Calculated properties

a-InGaZnO (In:Ga:Zn = 1:1:4), O atom (neighbours Zn at 1.90 Å (which has 5 O), Zn at 1.90 Å (4 O), Zn at 1.94 Å (4 O)), defect-free quenched configuration #5, spectral broadening 1 eV, measured ZnO peak used as the energy calibration standard by LAK with a full core hole on r2SCAN geometries (remark: not checked against measurements; a learned potential made the glass) -> oxygen K-edge photoabsorption cross section at peak 1 of 3 0.96 Mb, absolute height of the 2nd of 3 peaks in the oxygen K-edge absorption spectrum 0.48 Mb, σ_abs at the 3rd of 3 O K-edge peaks 0.48 Mb
a-InGaZnO (In:Ga:Zn = 5:1:3), O atom (neighbours Zn at 1.89 Å (which has 4 O), Zn at 2.01 Å (4 O), Zn at 2.02 Å (4 O), In at 2.31 Å (5 O); 3.3 Å from the defect) at an O vacancy (charge +2; the missing O was bonded to 2 In and 2 Zn; nearest metals In at 2.1 Å, Zn at 2.4 Å, In at 2.5 Å, Zn at 2.7 Å and Zn at 2.9 Å), spectrum broadened by 1 eV, photon energies calibrated using the experimental ZnO peak by r2SCAN with half a core hole (remark: not checked against measurements; a learned potential made the glass; includes a lasting rearrangement of the glass) -> oxygen K-edge photoabsorption cross section at peak 1 of 4 1.26 Mb, absolute height of the 2nd of 4 peaks in the oxygen K-edge absorption spectrum 0.92 Mb, σ_abs at the 3rd of 4 O K-edge peaks 0.67 Mb, oxygen K-edge X-ray absorption cross section at peak 4 of 4 0.45 Mb
a-InGaZnO (In:Ga:Zn = 1:2:1), O atom (neighbours Ga at 1.81 Å (which has 4 O), Zn at 2.01 Å (4 O), Zn at 2.06 Å (5 O), In at 2.24 Å (7 O)), defect-free quenched configuration #5, spectral broadening 1 eV, measured ZnO peak used as the energy calibration standard by r2SCAN with a full core hole (remark: not checked against measurements; a learned potential made the glass) -> oxygen K-edge photoabsorption cross section at peak 1 of 3 0.74 Mb, absolute height of the 2nd of 3 peaks in the oxygen K-edge absorption spectrum 1.04 Mb, σ_abs at the 3rd of 3 O K-edge peaks 0.87 Mb
gallium zinc oxide (amorphous, 1 Ga per 1 Zn), O atom (neighbours Ga at 1.85 Å (which has 4 O), Ga at 1.92 Å (4 O), Ga at 2.01 Å (5 O), Zn at 2.22 Å (4 O); 2.58 Å from the defect) at an O vacancy (charge +2; the missing O was bonded to 1 Ga and 3 Zn; nearest metals Ga at 2.1 Å, Zn at 2.2 Å, Zn at 2.2 Å, Zn at 2.2 Å and Ga at 3.0 Å), spectrum broadened by 1 eV, photon energies calibrated using the experimental ZnO peak by r2SCAN with a full core hole (remark: not checked against measurements; a learned potential made the glass; includes a lasting rearrangement of the glass) -> oxygen K-edge photoabsorption cross section at peak 1 of 3 1.41 Mb, absolute height of the 2nd of 3 peaks in the oxygen K-edge absorption spectrum 0.83 Mb, σ_abs at the 3rd of 3 O K-edge peaks 1.01 Mb
indium gallium oxide (amorphous, 1 In per 1 Ga), O atom (neighbours Ga at 1.92 Å (which has 6 O), In at 2.03 Å (4 O), In at 2.20 Å (6 O); 3.03 Å from the defect) at an O vacancy (charge 0; the missing O was bonded to 1 In and 2 Ga; nearest metals In at 1.3 Å, Ga at 1.6 Å, In at 3.5 Å, Ga at 3.5 Å and Ga at 3.5 Å), spectrum broadened by 1 eV, photon energies calibrated using the experimental ZnO peak by r2SCAN with a full core hole (remark: not checked against measurements; a learned potential made the glass; includes a lasting rearrangement of the glass) -> oxygen K-edge photoabsorption cross section at peak 1 of 4 0.41 Mb, absolute height of the 2nd of 4 peaks in the oxygen K-edge absorption spectrum 0.87 Mb, σ_abs at the 3rd of 4 O K-edge peaks 0.78 Mb, oxygen K-edge X-ray absorption cross section at peak 4 of 4 0.38 Mb
amorphous In-Ga-Zn oxide (In:Ga:Zn = 1:1:2), O atom (neighbours Ga at 1.81 Å (which has 4 O), Zn at 1.96 Å (4 O), In at 2.02 Å (5 O)), defect-free, quenched sample 8, 1 eV broadening, energy scale calibrated to ZnO's measured peak by r2SCAN with half a core hole (remark: not checked against measurements; a learned potential made the glass) -> oxygen K-edge photoabsorption cross section at peak 1 of 2 0.59 Mb, absolute height of the 2nd of 2 peaks in the oxygen K-edge absorption spectrum 1.09 Mb
indium zinc oxide (amorphous, 1 In per 5 Zn), O atom (of a hydroxyl; neighbours Zn at 2.06 Å (which has 4 O), Zn at 2.07 Å (4 O), Zn at 2.09 Å (4 O); H at 0.970 Å; 0.97 Å from the defect) at interstitial H (charge +1; as a hydroxyl; nearest metals Zn at 2.4 Å, Zn at 2.5 Å, Zn at 2.5 Å, Zn at 2.6 Å and Zn at 2.7 Å), spectrum broadened by 1 eV, photon energies calibrated using the experimental ZnO peak by LAK with a full core hole on r2SCAN geometries (remark: not checked against measurements; a learned potential made the glass; includes a lasting rearrangement of the glass) -> oxygen K-edge photoabsorption cross section at peak 1 of 2 1.38 Mb, absolute height of the 2nd of 2 peaks in the oxygen K-edge absorption spectrum 0.52 Mb
indium gallium oxide (amorphous, 1 In per 5 Ga), O atom (neighbours Ga at 1.89 Å (which has 4 O), Ga at 1.93 Å (5 O), In at 2.25 Å (6 O), Ga at 2.26 Å (5 O)), defect-free quenched configuration #6, spectral broadening 1 eV, measured ZnO peak used as the energy calibration standard by LAK with a full core hole on r2SCAN geometries (remark: not checked against measurements; a learned potential made the glass) -> oxygen K-edge photoabsorption cross section at peak 1 of 3 1.31 Mb, absolute height of the 2nd of 3 peaks in the oxygen K-edge absorption spectrum 0.71 Mb, σ_abs at the 3rd of 3 O K-edge peaks 0.72 Mb
amorphous In-Ga oxide (In:Ga = 1:2), O atom (neighbours Ga at 1.81 Å (which has 5 O), Ga at 1.87 Å (5 O), In at 2.05 Å (7 O)), defect-free, quenched sample 1, 1 eV broadening, energy scale calibrated to ZnO's measured peak by r2SCAN with half a core hole (remark: not checked against measurements; a learned potential made the glass) -> oxygen K-edge photoabsorption cross section at peak 1 of 3 1.05 Mb, absolute height of the 2nd of 3 peaks in the oxygen K-edge absorption spectrum 0.98 Mb, σ_abs at the 3rd of 3 O K-edge peaks 0.85 Mb
indium gallium oxide (amorphous, 2 In per 1 Ga), O atom (neighbours In at 2.03 Å (which has 5 O), In at 2.07 Å (6 O), In at 2.10 Å (6 O)), defect-free quenched configuration #4, spectral broadening 1 eV, measured ZnO peak used as the energy calibration standard by r2SCAN with a full core hole (remark: not checked against measurements; a learned potential made the glass) -> oxygen K-edge photoabsorption cross section at peak 1 of 3 1.15 Mb, absolute height of the 2nd of 3 peaks in the oxygen K-edge absorption spectrum 0.79 Mb, σ_abs at the 3rd of 3 O K-edge peaks 0.77 Mb
non-crystalline In2O3, O atom (neighbours In at 2.12 Å (which has 6 O), In at 2.13 Å (5 O), In at 2.17 Å (6 O), In at 2.17 Å (6 O)), defect-free quenched configuration #6, spectral broadening 1 eV, measured ZnO peak used as the energy calibration standard by LAK with a full core hole on r2SCAN geometries (remark: not checked against measurements; a learned potential made the glass) -> oxygen K-edge photoabsorption cross section at peak 1 of 3 1.15 Mb, absolute height of the 2nd of 3 peaks in the oxygen K-edge absorption spectrum 0.66 Mb, σ_abs at the 3rd of 3 O K-edge peaks 0.71 Mb
amorphous Ga-Zn oxide (Ga:Zn = 1:5), O atom (neighbours Ga at 1.89 Å (which has 4 O), Zn at 1.96 Å (4 O), Zn at 2.08 Å (5 O), Zn at 2.23 Å (4 O)), defect-free, quenched sample 3, 1 eV broadening, energy scale calibrated to ZnO's measured peak by r2SCAN with half a core hole (remark: not checked against measurements; a learned potential made the glass) -> oxygen K-edge photoabsorption cross section at peak 1 of 4 1.32 Mb, absolute height of the 2nd of 4 peaks in the oxygen K-edge absorption spectrum 1.36 Mb, σ_abs at the 3rd of 4 O K-edge peaks 0.46 Mb, oxygen K-edge X-ray absorption cross section at peak 4 of 4 0.51 Mb
a-InGaZnO (In:Ga:Zn = 3:2:1), O atom (neighbours Ga at 1.88 Å (which has 4 O), Ga at 2.02 Å (5 O), In at 2.28 Å (6 O), In at 2.49 Å (6 O)), defect-free quenched configuration #3, spectral broadening 1 eV, measured ZnO peak used as the energy calibration standard by r2SCAN with a full core hole (remark: not checked against measurements; a learned potential made the glass) -> oxygen K-edge photoabsorption cross section at peak 1 of 3 1.37 Mb, absolute height of the 2nd of 3 peaks in the oxygen K-edge absorption spectrum 0.81 Mb, σ_abs at the 3rd of 3 O K-edge peaks 0.62 Mb
a-InGaZnO (In:Ga:Zn = 2:1:3), O atom (neighbours Ga at 1.88 Å (which has 5 O), Zn at 2.02 Å (5 O), In at 2.21 Å (6 O), In at 2.38 Å (4 O); 3.44 Å from the defect) at an O vacancy (charge 0; the missing O was bonded to 1 In, 1 Ga and 2 Zn; nearest metals Zn at 1.7 Å, In at 1.7 Å, Ga at 2.0 Å, Zn at 2.4 Å and Zn at 3.5 Å), spectrum broadened by 1 eV, photon energies calibrated using the experimental ZnO peak by LAK with a full core hole on r2SCAN geometries (remark: not checked against measurements; a learned potential made the glass; it may ionize in a larger cell; includes a lasting rearrangement of the glass) -> oxygen K-edge photoabsorption cross section at peak 1 of 3 1.14 Mb, absolute height of the 2nd of 3 peaks in the oxygen K-edge absorption spectrum 0.92 Mb, σ_abs at the 3rd of 3 O K-edge peaks 0.37 Mb
gallium zinc oxide (amorphous, 2 Ga per 1 Zn), O atom (neighbours Ga at 1.88 Å (which has 4 O), Ga at 1.90 Å (4 O), Ga at 1.94 Å (4 O)), defect-free quenched configuration #6, spectral broadening 1 eV, measured ZnO peak used as the energy calibration standard by r2SCAN with a full core hole (remark: not checked against measurements; a learned potential made the glass) -> oxygen K-edge photoabsorption cross section at peak 1 of 2 1.46 Mb, absolute height of the 2nd of 2 peaks in the oxygen K-edge absorption spectrum 1.09 Mb
non-crystalline InGaZnO4, O atom (neighbours Ga at 1.85 Å (which has 4 O), Zn at 1.99 Å (4 O), Zn at 2.00 Å (4 O), In at 2.44 Å (5 O); 1.94 Å from the defect) at an O vacancy (charge +2; the missing O was bonded to 1 In and 2 Zn; nearest metals Zn at 2.0 Å, In at 2.2 Å, Zn at 2.4 Å, Ga at 2.7 Å and Ga at 2.7 Å), spectrum broadened by 1 eV, photon energies calibrated using the experimental ZnO peak by LAK with a full core hole on r2SCAN geometries (remark: not checked against measurements; a learned potential made the glass) -> oxygen K-edge photoabsorption cross section at peak 1 of 2 1.07 Mb, absolute height of the 2nd of 2 peaks in the oxygen K-edge absorption spectrum 0.57 Mb
a-InGaZnO (In:Ga:Zn = 2:3:1), O atom (neighbours Ga at 1.83 Å (which has 4 O), Ga at 1.88 Å (4 O), In at 2.12 Å (5 O)), defect-free quenched configuration #7, spectral broadening 1 eV, measured ZnO peak used as the energy calibration standard by r2SCAN with half a core hole (remark: not checked against measurements; a learned potential made the glass) -> oxygen K-edge photoabsorption cross section at peak 1 of 2 0.93 Mb, absolute height of the 2nd of 2 peaks in the oxygen K-edge absorption spectrum 1.59 Mb
a-InGaZnO (In:Ga:Zn = 1:4:1), O atom (of a hydroxyl; neighbours Ga at 1.93 Å (which has 5 O), In at 2.30 Å (6 O); H at 0.967 Å; 0.97 Å from the defect) at interstitial H (charge +1; as a hydroxyl; nearest metals Ga at 2.4 Å, In at 2.8 Å, Ga at 2.8 Å, Ga at 3.0 Å and In at 3.1 Å), spectrum broadened by 1 eV, photon energies calibrated using the experimental ZnO peak by LAK with a full core hole on r2SCAN geometries (remark: not checked against measurements; a learned potential made the glass) -> oxygen K-edge photoabsorption cross section at peak 1 of 3 1.65 Mb, absolute height of the 2nd of 3 peaks in the oxygen K-edge absorption spectrum 0.72 Mb, σ_abs at the 3rd of 3 O K-edge peaks 0.45 Mb
amorphous In-Ga-Zn oxide (In:Ga:Zn = 2:1:2), O atom (neighbours Ga at 1.88 Å (which has 4 O), In at 2.06 Å (4 O), In at 2.23 Å (6 O); 1.68 Å from the defect) at an O vacancy (charge +2; the missing O was bonded to 1 In, 1 Ga and 1 Zn; nearest metals Ga at 1.9 Å, Zn at 2.0 Å, In at 2.6 Å, Ga at 3.3 Å and Ga at 3.3 Å), 1 eV broadening, energy scale calibrated to ZnO's measured peak by r2SCAN with a full core hole (remark: not checked against measurements; a learned potential made the glass; includes a lasting rearrangement of the glass) -> oxygen K-edge photoabsorption cross section at peak 1 of 3 1.04 Mb, absolute height of the 2nd of 3 peaks in the oxygen K-edge absorption spectrum 0.73 Mb, σ_abs at the 3rd of 3 O K-edge peaks 0.62 Mb
amorphous In-Ga-Zn oxide (In:Ga:Zn = 4:1:1), O atom (neighbours Zn at 2.00 Å (which has 4 O), In at 2.14 Å (6 O), In at 2.18 Å (6 O), In at 2.18 Å (5 O)), defect-free, quenched sample 5, 1 eV broadening, energy scale calibrated to ZnO's measured peak by r2SCAN with a full core hole (remark: not checked against measurements; a learned potential made the glass) -> oxygen K-edge photoabsorption cross section at peak 1 of 3 0.81 Mb, absolute height of the 2nd of 3 peaks in the oxygen K-edge absorption spectrum 0.76 Mb, σ_abs at the 3rd of 3 O K-edge peaks 0.80 Mb
indium zinc oxide (amorphous, 2 In per 1 Zn), O atom (neighbours Zn at 1.91 Å (which has 4 O), Zn at 1.94 Å (4 O), In at 2.13 Å (6 O)), 1 eV broadening applied, energies calibrated with the experimental ZnO peak, for defect-free quenched realization 3 after reorganising to a lower-energy structure by r2SCAN with half a core hole (remark: not checked against measurements; a learned potential made the glass) -> oxygen K-edge photoabsorption cross section at peak 1 of 2 1.21 Mb, absolute height of the 2nd of 2 peaks in the oxygen K-edge absorption spectrum 0.91 Mb
indium zinc oxide (amorphous, 1 In per 2 Zn), O atom (neighbours Zn at 1.91 Å (which has 4 O), Zn at 1.98 Å (5 O), In at 2.07 Å (6 O), Zn at 2.12 Å (5 O)), defect-free quenched configuration #2, spectral broadening 1 eV, measured ZnO peak used as the energy calibration standard by LAK with a full core hole on r2SCAN geometries (remark: not checked against measurements; a learned potential made the glass) -> oxygen K-edge photoabsorption cross section at peak 1 of 3 0.74 Mb, absolute height of the 2nd of 3 peaks in the oxygen K-edge absorption spectrum 0.97 Mb, σ_abs at the 3rd of 3 O K-edge peaks 0.75 Mb
gallium zinc oxide (amorphous, 1 Ga per 2 Zn), O atom (neighbours Ga at 1.95 Å (which has 4 O), Ga at 1.95 Å (4 O), Ga at 1.97 Å (3 O), Zn at 2.20 Å (4 O); 2.59 Å from the defect) at an O vacancy (charge 0; the missing O was bonded to 2 Ga and 2 Zn; nearest metals Ga at 1.6 Å, Ga at 1.7 Å, Zn at 2.6 Å, Zn at 2.8 Å and Zn at 3.3 Å), spectrum broadened by 1 eV, photon energies calibrated using the experimental ZnO peak by LAK with a full core hole on r2SCAN geometries (remark: not checked against measurements; a learned potential made the glass; includes a lasting rearrangement of the glass) -> X-ray absorption cross section at the single peak of the oxygen K edge 1.51 Mb
indium zinc oxide (amorphous, 5 In per 1 Zn), O atom (neighbours Zn at 1.93 Å (which has 4 O), In at 2.05 Å (5 O), In at 2.13 Å (6 O)), defect-free quenched configuration #5, spectral broadening 1 eV, measured ZnO peak used as the energy calibration standard by r2SCAN with a full core hole (remark: not checked against measurements; a learned potential made the glass) -> oxygen K-edge photoabsorption cross section at peak 1 of 4 1.03 Mb, absolute height of the 2nd of 4 peaks in the oxygen K-edge absorption spectrum 0.73 Mb, σ_abs at the 3rd of 4 O K-edge peaks 0.71 Mb, oxygen K-edge X-ray absorption cross section at peak 4 of 4 0.61 Mb